Calculated properties

B grain-boundary diffusion in the Σ = 11 (113)[1-10] symmetric tilt GB of FCC Ir
functional: DFT (PBEsol)
remark: the same calculation in r2SCAN missed its lab check
segregation energy from its most stable site in bulk Ir (negative if bound): -1.25 eV